Simulation summary

[HSE06 + spin-orbit coupling] Zr2SrBaO6 (space group Cmmm, #65), valence-band holes: thermopower at 900 K for a doping level of 1e+18 cm⁻³ = 843 μV K⁻¹, thermopower at 900 K for a doping level of 1e+19 cm⁻³ = 644 μV K⁻¹, thermopower at 900 K for a doping level of 1e+20 cm⁻³ = 447 μV K⁻¹, thermopower at 900 K for a doping level of 1e+21 cm⁻³ = 255 μV K⁻¹
[r²SCAN + spin-orbit coupling] TeSe4 (space group Cc), holes (remark: The undoped crystal's own electrons and holes change the coefficient by 10 μV/K or more up to 10¹⁸ per cm³ at 600 K and up to 10¹⁹ at 900 K, and the second set's often at heavier doping and lower temperature too. Those values hang on the gap, and on giving electrons and holes the same relaxation time. r2SCAN usually makes a gap too narrow. HSE06 gives these bands a gap of 1.09 eV): thermopower at 900 K for a doping level of 1e+18 cm⁻³ = 216 μV K⁻¹, thermopower at 900 K for a doping level of 1e+19 cm⁻³ = 389 μV K⁻¹, thermopower at 900 K for a doping level of 1e+20 cm⁻³ = 271 μV K⁻¹, thermopower at 900 K for a doping level of 1e+21 cm⁻³ = 83 μV K⁻¹
[r²SCAN + spin-orbit coupling] Ti3ZrPb4O12 (space group I4mm, #107), valence-band holes: thermopower at 900 K for a doping level of 1e+18 cm⁻³ = 641 μV K⁻¹, thermopower at 900 K for a doping level of 1e+19 cm⁻³ = 443 μV K⁻¹, thermopower at 900 K for a doping level of 1e+20 cm⁻³ = 250 μV K⁻¹, thermopower at 900 K for a doping level of 1e+21 cm⁻³ = 93 μV K⁻¹
[r²SCAN + spin-orbit coupling] double perovskite La2LiSbO6, valence-band holes: thermopower at 900 K for a doping level of 1e+18 cm⁻³ = 853 μV K⁻¹, thermopower at 900 K for a doping level of 1e+19 cm⁻³ = 655 μV K⁻¹, thermopower at 900 K for a doping level of 1e+20 cm⁻³ = 457 μV K⁻¹, thermopower at 900 K for a doping level of 1e+21 cm⁻³ = 258 μV K⁻¹
[HSE06 + spin-orbit coupling] tetragonal TiBaO3 (space group P4mm, #99), electron transport: thermopower at 900 K for a doping level of 1e+18 cm⁻³ = -666 μV K⁻¹, thermopower at 900 K for a doping level of 1e+19 cm⁻³ = -468 μV K⁻¹, thermopower at 900 K for a doping level of 1e+20 cm⁻³ = -273 μV K⁻¹, thermopower at 900 K for a doping level of 1e+21 cm⁻³ = -101 μV K⁻¹
[HSE06 + spin-orbit coupling] Ba2Cu2HfS5 (space group C2/m), electrons: thermopower at 900 K for a doping level of 1e+18 cm⁻³ = -593 μV K⁻¹, thermopower at 900 K for a doping level of 1e+19 cm⁻³ = -413 μV K⁻¹, thermopower at 900 K for a doping level of 1e+20 cm⁻³ = -224 μV K⁻¹, thermopower at 900 K for a doping level of 1e+21 cm⁻³ = -64 μV K⁻¹
[r²SCAN + spin-orbit coupling] GaCuGeS4 (space group I-4, #82), electron transport: thermopower at 900 K for a doping level of 1e+18 cm⁻³ = -657 μV K⁻¹, thermopower at 900 K for a doping level of 1e+19 cm⁻³ = -459 μV K⁻¹, thermopower at 900 K for a doping level of 1e+20 cm⁻³ = -270 μV K⁻¹, thermopower at 900 K for a doping level of 1e+21 cm⁻³ = -122 μV K⁻¹
[r²SCAN + spin-orbit coupling] Mg3Ga2S6 (space group R3), electrons: thermopower at 900 K for a doping level of 1e+18 cm⁻³ = -518 μV K⁻¹, thermopower at 900 K for a doping level of 1e+19 cm⁻³ = -322 μV K⁻¹, thermopower at 900 K for a doping level of 1e+20 cm⁻³ = -146 μV K⁻¹
[HSE06 + spin-orbit coupling] KIO4 (space group I41/a), electrons: thermopower at 900 K for a doping level of 1e+18 cm⁻³ = -594 μV K⁻¹, thermopower at 900 K for a doping level of 1e+19 cm⁻³ = -396 μV K⁻¹, thermopower at 900 K for a doping level of 1e+20 cm⁻³ = -207 μV K⁻¹, thermopower at 900 K for a doping level of 1e+21 cm⁻³ = -67 μV K⁻¹
[r²SCAN + spin-orbit coupling] Ba2CaP2O8 (space group C2/m, #12), valence-band holes (remark: The holes are so heavy that they may hop rather than move in bands, which the calculation assumes): thermopower at 900 K for a doping level of 1e+18 cm⁻³ = 843 μV K⁻¹, thermopower at 900 K for a doping level of 1e+19 cm⁻³ = 645 μV K⁻¹, thermopower at 900 K for a doping level of 1e+20 cm⁻³ = 446 μV K⁻¹, thermopower at 900 K for a doping level of 1e+21 cm⁻³ = 249 μV K⁻¹
[HSE06 + spin-orbit coupling] WMo2S6 (space group P3m1), holes: thermopower at 900 K for a doping level of 1e+18 cm⁻³ = 607 μV K⁻¹, thermopower at 900 K for a doping level of 1e+19 cm⁻³ = 410 μV K⁻¹, thermopower at 900 K for a doping level of 1e+20 cm⁻³ = 223 μV K⁻¹, thermopower at 900 K for a doping level of 1e+21 cm⁻³ = 80 μV K⁻¹
[r²SCAN + spin-orbit coupling] MgS (space group R3m, #160), electron transport: thermopower at 900 K for a doping level of 1e+18 cm⁻³ = -476 μV K⁻¹, thermopower at 900 K for a doping level of 1e+19 cm⁻³ = -281 μV K⁻¹, thermopower at 900 K for a doping level of 1e+20 cm⁻³ = -118 μV K⁻¹
[HSE06 + spin-orbit coupling] AuAgTeSe3 (space group P21/m, #11), valence-band holes: thermopower at 900 K for a doping level of 1e+18 cm⁻³ = 23 μV K⁻¹, thermopower at 900 K for a doping level of 1e+19 cm⁻³ = 162 μV K⁻¹, thermopower at 900 K for a doping level of 1e+20 cm⁻³ = 186 μV K⁻¹, thermopower at 900 K for a doping level of 1e+21 cm⁻³ = 76 μV K⁻¹
[HSE06 + spin-orbit coupling] half-Heusler BiPdSc, valence-band holes: thermopower at 900 K for a doping level of 1e+18 cm⁻³ = 8 μV K⁻¹, thermopower at 900 K for a doping level of 1e+19 cm⁻³ = 39 μV K⁻¹, thermopower at 900 K for a doping level of 1e+20 cm⁻³ = 151 μV K⁻¹, thermopower at 900 K for a doping level of 1e+21 cm⁻³ = 63 μV K⁻¹
[HSE06 + spin-orbit coupling] Sn2SeS3 (space group Pm), holes: thermopower at 900 K for a doping level of 1e+18 cm⁻³ = 714 μV K⁻¹, thermopower at 900 K for a doping level of 1e+19 cm⁻³ = 516 μV K⁻¹, thermopower at 900 K for a doping level of 1e+20 cm⁻³ = 321 μV K⁻¹, thermopower at 900 K for a doping level of 1e+21 cm⁻³ = 151 μV K⁻¹
[r²SCAN + spin-orbit coupling] Ag2Ba3Te4 (space group C2/m, #12), valence-band holes: thermopower at 900 K for a doping level of 1e+18 cm⁻³ = 659 μV K⁻¹, thermopower at 900 K for a doping level of 1e+19 cm⁻³ = 462 μV K⁻¹, thermopower at 900 K for a doping level of 1e+20 cm⁻³ = 271 μV K⁻¹, thermopower at 900 K for a doping level of 1e+21 cm⁻³ = 104 μV K⁻¹
[HSE06 + spin-orbit coupling] Y3SbO7 (space group Cmcm), electrons: thermopower at 900 K for a doping level of 1e+18 cm⁻³ = -562 μV K⁻¹, thermopower at 900 K for a doping level of 1e+19 cm⁻³ = -365 μV K⁻¹, thermopower at 900 K for a doping level of 1e+20 cm⁻³ = -180 μV K⁻¹, thermopower at 900 K for a doping level of 1e+21 cm⁻³ = -52 μV K⁻¹
[HSE06 + spin-orbit coupling] MgLiPO4 (space group Pnma, #62), valence-band holes: thermopower at 900 K for a doping level of 1e+18 cm⁻³ = 806 μV K⁻¹, thermopower at 900 K for a doping level of 1e+19 cm⁻³ = 607 μV K⁻¹, thermopower at 900 K for a doping level of 1e+20 cm⁻³ = 410 μV K⁻¹, thermopower at 900 K for a doping level of 1e+21 cm⁻³ = 219 μV K⁻¹
[HSE06 + spin-orbit coupling] In3AsS3 (space group Cm, #8), electron transport: thermopower at 900 K for a doping level of 1e+18 cm⁻³ = -406 μV K⁻¹, thermopower at 900 K for a doping level of 1e+19 cm⁻³ = -218 μV K⁻¹, thermopower at 900 K for a doping level of 1e+20 cm⁻³ = -80 μV K⁻¹
[r²SCAN + spin-orbit coupling] Cs2SiAs2 (space group Ibam, #72), electron transport: thermopower at 900 K for a doping level of 1e+18 cm⁻³ = -750 μV K⁻¹, thermopower at 900 K for a doping level of 1e+19 cm⁻³ = -553 μV K⁻¹, thermopower at 900 K for a doping level of 1e+20 cm⁻³ = -355 μV K⁻¹, thermopower at 900 K for a doping level of 1e+21 cm⁻³ = -157 μV K⁻¹
[HSE06 + spin-orbit coupling] W2ZnLa2Ba2O12 (space group R-3, #148), valence-band holes: thermopower at 900 K for a doping level of 1e+18 cm⁻³ = 828 μV K⁻¹, thermopower at 900 K for a doping level of 1e+19 cm⁻³ = 629 μV K⁻¹, thermopower at 900 K for a doping level of 1e+20 cm⁻³ = 431 μV K⁻¹, thermopower at 900 K for a doping level of 1e+21 cm⁻³ = 233 μV K⁻¹
[HSE06 + spin-orbit coupling] Na2HPO4 (space group P21/c, #14), valence-band holes (remark: The holes are so heavy that they may hop rather than move in bands, which the calculation assumes): thermopower at 900 K for a doping level of 1e+18 cm⁻³ = 864 μV K⁻¹, thermopower at 900 K for a doping level of 1e+19 cm⁻³ = 666 μV K⁻¹, thermopower at 900 K for a doping level of 1e+20 cm⁻³ = 468 μV K⁻¹, thermopower at 900 K for a doping level of 1e+21 cm⁻³ = 268 μV K⁻¹
[r²SCAN + spin-orbit coupling] Ca5P3F (space group P63/mcm, #193), valence-band holes: thermopower at 900 K for a doping level of 1e+18 cm⁻³ = 452 μV K⁻¹, thermopower at 900 K for a doping level of 1e+19 cm⁻³ = 268 μV K⁻¹, thermopower at 900 K for a doping level of 1e+20 cm⁻³ = 109 μV K⁻¹
[r²SCAN + spin-orbit coupling] BaTiAs2O8 (space group C2/m, #12), electron transport: thermopower at 900 K for a doping level of 1e+18 cm⁻³ = -708 μV K⁻¹, thermopower at 900 K for a doping level of 1e+19 cm⁻³ = -510 μV K⁻¹, thermopower at 900 K for a doping level of 1e+20 cm⁻³ = -312 μV K⁻¹, thermopower at 900 K for a doping level of 1e+21 cm⁻³ = -125 μV K⁻¹